| formula | system | functional | remark | result |
|---|---|---|---|---|
| amorphous In-Zn oxide (In:Zn = 5:1) | O atom (bonded to 2 In and 2 Zn; to 3 In and 1 Zn without the defect; 2.73 Å from the defect) at interstitial H (charge -1; as H on metal; nearest metals In at 1.9 Å, In at 1.9 Å, In at 2.3 Å, In at 3.0 Å and Zn at 3.6 Å) | DFT (r2SCAN) | not checked against measurements; a learned potential made the glass; usually not the lowest form at this charge; without the cell's charged background, about 0.2 eV higher per unit of positive charge; with the core hole its sign may differ | O 1s binding energy shift without final-state effects, relative to the O average in the defect-free film -0.45 eV; initial-state chemical shift of the O 1s XPS binding energy from the same atom's defect-free value -0.27 eV |
| Ru(EtCp)2 adsorbed on fluorinated monoclinic HfO2(001), with 7.6 bridging F per nm² | molecularly adsorbed at 0.95 per nm² | r2SCAN+rVV10 | not checked against measurements; one of several forms of this termination; the surface is metastable, as it has a lower form | E_ads (negative for stable adsorption) -1.03 eV |
| the reaction (CH3)2NNH2* → N(CH3)2* + NH2* on Ir(111) precovered with 3.1 acac per nm² | 1.61 nm² cell, acac: acetylacetonate | RPBE//rev-vdW-DF2 | the layer has a lower arrangement that the search missed; the layer rearranges into a higher form than its reference, and a lower one may exist; the search may have missed a lower arrangement of the layer; any barrier to entering the layer is left out | apparent activation barrier, referenced to the gas-phase reactant 2.39 eV |
| *SiHI → *SiH + *I on the Co/Si-terminated CoSi2(110) facet | - | harmonic transition-state theory on RPBE//rev-vdW-DF2 | - | log10(k_1/s⁻¹), forward step, T = 200 °C 11.9; log10(k_1/s⁻¹), forward step, T = 300 °C 12.0; log10(k_1/s⁻¹), forward step, T = 400 °C 12.1; 300 °C reverse rate constant per site at unit coverages, log10(k/s⁻¹) 5.5 |